Calculated properties

## tetragonal Nb3Be2 (P4/mbm)
PBEsol + Boltzmann transport results
remark: the same calculation in r2SCAN missed its lab check; the mean free path is too short for Boltzmann transport to be reliable
phonon-limited resistivity at 373 K (along a): 62.2 μΩ cm
phonon-limited resistivity at 373 K (along c): 35.9 μΩ cm
phonon-limited resistivity at 373 K (averaged over directions): 50.0 μΩ cm

## pre-abstraction complex for InF3 + SiCl3 → InF2 + SiCl3F (gas phase), calculated as a doublet
ωB97M-V//ωB97X-D3(BJ) results
remark: not checked against measurements
enthalpy at 298 K relative to the separated reactants: -41.4 kJ/mol

## the gas-phase oxidative addition IrCl3 + HCl → IrHCl4
transition-state theory with Eckart tunneling on r2SCAN-D4//ωB97X-D3(BJ) results
remark: the same calculation in ωB97M-V missed its lab check on rates; may be far slower at low pressure; strong spin-orbit coupling is left out
log10 of the rate constant in cm³ molecule⁻¹ s⁻¹ (100 °C, high-pressure limit): -9.5
log10 of the rate constant in cm³ molecule⁻¹ s⁻¹ (200 °C, high-pressure limit): -9.7
log10 of the rate constant in cm³ molecule⁻¹ s⁻¹ (300 °C, high-pressure limit): -10.1
log10 of the rate constant in cm³ molecule⁻¹ s⁻¹ (400 °C, high-pressure limit): -10.5

## wurtzite AlN with B on 12.5% of the cation sites and Y on 12.5% of the cation sites, stress-free, one quasi-random Al36B6Y6N48 cell
DFT-LDA results
static permittivity perpendicular to c (at fixed strain): 10.30
static permittivity along c (at fixed strain): 11.88

## Al(N(CH3)2)(CH3)2* → Al(CH3)2* + N(CH3)2* on the Al-terminated Al3Ta(110) surface
harmonic transition-state theory on rev-vdW-DF2 results
remark: this method missed its lab check on barriers
log10 of the forward rate constant in s⁻¹ (200 °C): 4.8
log10 of the forward rate constant in s⁻¹ (300 °C): 6.3
log10 of the forward rate constant in s⁻¹ (400 °C): 7.3
log10 of the backward rate constant in s⁻¹ (300 °C, per site at unit coverages): 8.2
log10 of the reaction probability per collision from the gas (300 °C): 0.0

## bare tungsten(110), Mo(CO)6 adsorbed, 1.13 nm² surface unit cell
rev-vdW-DF2//r2SCAN+rVV10 results
remark: this method missed its lab check on desorption; the adsorbed molecule has a nearly broken bond
molecular adsorption energy (negative if bound): -4.76 eV

## CuAu-ordered Ga0.5Al0.5As, Ru-on-Al substitution, alloy with ordered site occupancies
r2SCAN with HSE06 band edges results
highest stable charge: 1 e

## one added water molecule (whole or as two hydroxyls) in amorphous In-Ga-Zn oxide (In:Ga:Zn = 1:3:2), mean over sites beside voids
HISS results
remark: a learned potential made the glass; not checked against measurements, and a related check on crystals missed
energy as two hydroxyls less that as the whole molecule: -0.50 eV

## isolated neutral Sn–Os atom pair, lowest state identified, atoms colliding head-on, vs. initial relative kinetic energy
scalar-relativistic LDA results
remark: not checked against measurements; lacks spin-orbit coupling, which matters here
distance of closest approach (at 1 eV): 1.881 Å
distance of closest approach (at 3 eV): 1.828 Å
distance of closest approach (at 10 eV): 1.697 Å
distance of closest approach (at 30 eV): 1.500 Å
distance of closest approach (at 100 eV): 1.236 Å

## initially bare Al(110), after adsorbing 8.9 Cl per nm², removal of one surface atom as AlCl(g), 0.90 nm² cell
r2SCAN+rVV10 results
remark: not checked against measurements; a rebuilt layer, which a real surface needn't reach; an upper bound
removal energy (at the easiest site found, with any ligands taken from the surface): 2.29 eV

## amorphous In-Ga-Zn oxide (In:Ga:Zn = 2:1:3), In atom (bonded to 5 O; 3.93 Å from the defect) at an O vacancy holding two H (charge 0; as two H on metals; the missing O was bonded to 1 In, 1 Ga and 2 Zn; nearest metals Ga at 1.9 Å, Zn at 2.1 Å, Zn at 2.1 Å, In at 2.4 Å and Zn at 3.3 Å)
DFT (r2SCAN) results
remark: not checked against measurements; a learned potential made the glass; with the core hole its sign may differ
initial-state In 1s binding-energy shift (relative to its element's mean in the defect-free film): -0.61 eV
initial-state In 1s binding-energy shift (relative to the same atom without the defect): 0.07 eV

## zinc-blende GaAs (F-43m), interstitial As, charge -1, atom: As with 2 Ga at 2.34 to 2.38 Å and 1 As at 2.37 Å, part of the defect
PBEsol ΔSCF on r2SCAN geometries results
remark: such values missed their lab check; one k-point can split like atoms by about 0.3 eV
core-level As 3d binding-energy shift (relative to the perfect crystal): -1.06 eV

## 3-atom Cu cluster on TiN(111), with a full layer of O in the places of the next N, and H on one O in three, most favorable adsorption geometry found, cluster unreacted with the surface
r2SCAN+rVV10 results
remark: this method missed its lab check; the intact adatom is only metastable; an idealized termination
binding energy per atom against isolated adatoms (positive if bound): 1.09 eV
energy to detach one atom as an isolated adatom: 1.85 eV

## a-SiO2 with OH:Si = 1:6 (Si36O75H6 cell), reaction Si-OH + H2O → Si-OH + H2O of one molecule with one Si-OH bond, at a representative 1.6 Å Si–O bond, with the attacked Si coordinated by 4 O, and the leaving O by 1 H and 1 Si at 126° to that bond
r2SCAN+rVV10 results
remark: barely checked against measurements; the glass is a bond-switching model; other bonds change too; probably about 0.2 eV too low, to judge by coupled cluster on molecules; includes the molecule's move from another atom, where it may react more easily
activation barrier (from the molecule's lowest state beside the bond): 0.85 eV

## (111) SrTiO3/BaTiO3 perovskite SL, cation planes per layer: 1/1, stress: 0, space group: R3m, axes: pseudocubic, a ≤ b ≤ c
PBEsol on r2SCAN+rVV10 geometries results
remark: not checked against measurements
mean Born effective charge of Sr along a: 2.60 e
mean Born effective charge of Sr along b: 2.60 e
mean Born effective charge of Sr along c: 2.60 e
mean Born effective charge of Ba along a: 2.76 e
mean Born effective charge of Ba along b: 2.76 e
mean Born effective charge of Ba along c: 2.76 e

## cyclo[C(CH3)(SiCl2)CHCHCHCH] adsorbed on Sc/Si-terminated ScSi(010) (axes c < a < b)
optB88-vdW//rev-vdW-DF2 results
remark: the same calculation in rev-vdW-DF2 missed its lab check; some starts fell apart, so it may be short-lived
formation energy (against CH4(g), SiH4(g), HCl(g) and H2(g)): 2.24 eV